Calculated properties

RPBE gives CsCl-structure IrAl(110) / 7-plane N-terminated rock-salt TiN(111) / CsCl-structure IrAl(110) (bottom-up layer order, 6:10:6 surface meshes in the common cell, largest strain 1.3%, in-plane misorientation of close-packed rows 19° between layers 1 and 2 and 19° between layers 2 and 3) (remark: the same calculation in r2SCAN missed its lab check; an idealized interface) a work of adhesion at the upper TiN/IrAl interface of 1.27 J/m².

GGA-PBEsol gives fcc-Rh(111)/rs-TiN(001)/fcc-Rh(111) with a 4-atomic-layer TiN film (bottom-to-top order, 16:11:16 commensurate interface supercell (surface cells per layer), max. strain 1.6%, layer-to-layer twist of close-packed rows 4°, then 4°, top electrode twinned with respect to the bottom one) (remark: the same calculation in r2SCAN missed its lab check; an idealized interface) an adhesion strength as work of adhesion, TiN to overlying Rh of 2.25 J/m².

r²SCAN predicts that the Ti-terminated rock-salt TiN(111) / fcc Cu(111) junction (listed from the bottom up, matched at 9:13 surface cells, strained by up to 0.8%, each crystal's close-packed rows turned from the last one's by 14°) (remark: this method missed its lab check; an idealized interface) has an adhesion energy of copper on TiN of 3.71 J/m².

RPBE gives the D023 Al3Zr(114) / 7 atomic planes of Ta-terminated rock-salt TaN(111) / D023 Al3Zr(114) junction (layers given from bottom to top, coincidence supercell of 1:7:1 surface cells, strain ≤ 3.5%, close-packed directions rotated by 26° then 26° from one crystal to the next, both leads in the same orientation) (remark: the same calculation in r2SCAN missed its lab check; an idealized interface) a work of adhesion at the upper TaN/Al3Zr interface of 3.23 J/m².